With r2SCAN, we obtain for RhAl2 (space group Fd-3m, #227) a ρ of 5.84 g/cm³, an energy above the convex hull of competing phases of 33 meV/atom, a cohesive energy of the solid of 5.05 eV atom⁻¹ and an electronic density of states at the Fermi level N(EF) of 0.37 per eV per atom.

With r2SCAN+rVV10, we obtain for KInTe2 (space group I4/mcm, #140) a ρ of 5.01 g/cm³, an energy above the convex hull of competing phases of -93 meV/atom and a cohesive energy of the solid of 3.03 eV atom⁻¹.

Calculations on Ti4CO5 (space group C2/m, #12) with r2SCAN yield a ρ of 4.34 g/cm³, an energy above the convex hull of competing phases of 51 meV/atom, a cohesive energy of the solid of 6.81 eV atom⁻¹ and an electronic density of states at the Fermi level N(EF) of 0.39 per eV per atom.

Calculations on VCrGeC (space group P-3m1, #164) with r2SCAN yield a ρ of 6.55 g/cm³, an energy above the convex hull of competing phases of 18 meV/atom, a cohesive energy of the solid of 5.21 eV atom⁻¹ and an electronic density of states at the Fermi level N(EF) of 0.51 per eV per atom.

As measured, NaAlO2 (β, Pna21) has a density of 2.74 g/cm³. With r2SCAN, we obtain for sodium aluminum dioxide (NaAlO2) (space group Fd-3m, #227) a ρ of 2.18 g/cm³, an energy above the convex hull of competing phases of 310 meV/atom and a cohesive energy of the solid of 5.09 eV atom⁻¹.

Calculations on Fe5Al4Si (space group P4/mmm, #123) with r2SCAN yield a ρ of 5.71 g/cm³, an energy above the convex hull of competing phases of 28 meV/atom, a cohesive energy of the solid of 4.47 eV atom⁻¹ and an electronic density of states at the Fermi level N(EF) of 0.39 per eV per atom.

Calculations on C6H3O4N2Cl (space group P21/c, #14) with r2SCAN+rVV10 yield a ρ of 1.78 g/cm³, an energy above the convex hull of competing phases of 640 meV/atom and a cohesive energy of the solid of 4.81 eV atom⁻¹.

In experiments on As2Te3 (C2/m), the density is 6.25 g/cm³ (monoclinic) and the cohesive energy is 2.64 eV per atom (heats of formation). Calculations on α-diarsenic tritelluride with r2SCAN+rVV10 yield a ρ of 6.04 g/cm³, an energy above the convex hull of competing phases of -7 meV/atom and a cohesive energy of the solid of 2.73 eV atom⁻¹.

Calculations on Na2MgBr4 (space group Cmmm, #65) with r2SCAN yield a ρ of 3.24 g/cm³, an energy above the convex hull of competing phases of 5 meV/atom and a cohesive energy of the solid of 3.08 eV atom⁻¹.

Calculations on Cd2MnTe3 (space group P3m1, #156) with r2SCAN yield a ρ of 5.40 g/cm³, an energy above the convex hull of competing phases of 12 meV/atom and a cohesive energy of the solid of 2.60 eV atom⁻¹.

Calculations on Ti3V2Ge3 (space group P63/mcm, #193) with r2SCAN yield a ρ of 6.35 g/cm³, an energy above the convex hull of competing phases of -29 meV/atom, a cohesive energy of the solid of 5.06 eV atom⁻¹ and an electronic density of states at the Fermi level N(EF) of 0.43 per eV per atom.

With r2SCAN, we obtain for MgBeSi2N4 (space group I-4, #82) a ρ of 3.20 g/cm³, an energy above the convex hull of competing phases of 94 meV/atom and a cohesive energy of the solid of 5.54 eV atom⁻¹.

With r2SCAN, we obtain for MnFe4Ga (space group P-1, #2) a ρ of 7.70 g/cm³, an energy above the convex hull of competing phases of 50 meV/atom, a cohesive energy of the solid of 4.17 eV atom⁻¹ and an electronic density of states at the Fermi level N(EF) of 0.57 per eV per atom.

Calculations on SbAsTe3 (space group C2/m, #12) with r2SCAN+rVV10 yield a ρ of 6.12 g/cm³, an energy above the convex hull of competing phases of 16 meV/atom and a cohesive energy of the solid of 2.73 eV atom⁻¹.

Calculations on Cd2Ge2AsP3 (space group C2, #5) with r2SCAN+rVV10 yield a ρ of 4.89 g/cm³, an energy above the convex hull of competing phases of 3 meV/atom and a cohesive energy of the solid of 3.21 eV atom⁻¹.

With r2SCAN+rVV10, we obtain for YSb3S6 (space group P21/m, #11) a ρ of 4.40 g/cm³, an energy above the convex hull of competing phases of 4 meV/atom and a cohesive energy of the solid of 3.96 eV atom⁻¹.

Calculations on AgCuHgSnS4 (space group I-4, #82) with r2SCAN+rVV10 yield a ρ of 5.69 g/cm³, an energy above the convex hull of competing phases of 15 meV/atom and a cohesive energy of the solid of 3.30 eV atom⁻¹.

Calculations on Hg2CdTe2S (space group Imm2, #44) with r2SCAN+rVV10 yield a ρ of 7.09 g/cm³, an energy above the convex hull of competing phases of 61 meV/atom and a cohesive energy of the solid of 2.13 eV atom⁻¹.

With r2SCAN, we obtain for DyAg2Al2 (space group P4/nmm, #129) a ρ of 7.29 g/cm³, an energy above the convex hull of competing phases of 44 meV/atom and an electronic density of states at the Fermi level N(EF) of 0.45 per eV per atom.

As measured, SF6 (phase not stated) has a density of 2.51 g/cm³ (solid). With r2SCAN+rVV10, we obtain for monoclinic sulfur(VI) fluoride a ρ of 2.95 g/cm³, an energy above the convex hull of competing phases of -654 meV/atom and a cohesive energy of the solid of 3.11 eV atom⁻¹.

With r2SCAN, we obtain for ZrMoO5 (space group C2/c, #15) a ρ of 3.84 g/cm³, an energy above the convex hull of competing phases of 88 meV/atom and a cohesive energy of the solid of 6.33 eV atom⁻¹.

With r2SCAN, we obtain for Nd2Fe17N3 (space group R-3m, #166) a ρ of 7.57 g/cm³, an energy above the convex hull of competing phases of 92 meV/atom and an electronic density of states at the Fermi level N(EF) of 0.36 per eV per atom.

With r2SCAN+U, we obtain for Rb4CuSi2O7 (space group P-1, #2) a ρ of 3.68 g/cm³ and an energy above the convex hull of competing phases of -2 meV/atom.

With r2SCAN+U, we obtain for Li4Ni3Sn3Sb2O16 (space group Cm) a ρ of 5.72 g/cm³ and an energy above the convex hull of competing phases of 31 meV/atom.

As measured, Cr2Se3 (M (monoclinic, I2/m), C2/m) has a density of 5.8 g/cm³. As measured, Cr2Se3 (phase not stated) has a cohesive energy of 3.47 eV per atom (heats of formation). Calculations on rhombohedral chromium sesquiselenide with r2SCAN yield a ρ of 5.53 g/cm³, an energy above the convex hull of competing phases of -26 meV/atom, a cohesive energy of the solid of 3.75 eV atom⁻¹ and an electronic density of states at the Fermi level N(EF) of 0.03 per eV per atom.

With r2SCAN, we obtain for TaV5C3 (space group C2/m) a ρ of 7.52 g/cm³, an energy above the convex hull of competing phases of 109 meV/atom, a cohesive energy of the solid of 6.50 eV atom⁻¹ and an electronic density of states at the Fermi level N(EF) of 0.65 per eV per atom.

Calculations on CaMn3Ti4O12 (space group Im-3) with r2SCAN yield a ρ of 4.64 g/cm³, an energy above the convex hull of competing phases of 41 meV/atom and a cohesive energy of the solid of 6.17 eV atom⁻¹.

Calculations on LiSi3P3 (space group Pmc21, #26) with r2SCAN yield a ρ of 2.24 g/cm³, an energy above the convex hull of competing phases of 51 meV/atom and a cohesive energy of the solid of 3.95 eV atom⁻¹.

Calculations on Sc2TeSe2 (space group Fddd, #70) with r2SCAN+rVV10 yield a ρ of 4.81 g/cm³, an energy above the convex hull of competing phases of 16 meV/atom and a cohesive energy of the solid of 5.05 eV atom⁻¹.

Calculations on NaV3O7 (space group Pnma, #62) with r2SCAN yield a ρ of 3.47 g/cm³, an energy above the convex hull of competing phases of 36 meV/atom and a cohesive energy of the solid of 5.72 eV atom⁻¹.

Calculations on double perovskite Ba2CaMoO6 with r2SCAN yield a ρ of 5.70 g/cm³, an energy above the convex hull of competing phases of -47 meV/atom and a cohesive energy of the solid of 5.82 eV atom⁻¹.

With r2SCAN, we obtain for AgInSiS4 (space group I-4) a ρ of 3.71 g/cm³, an energy above the convex hull of competing phases of 2 meV/atom and a cohesive energy of the solid of 3.77 eV atom⁻¹.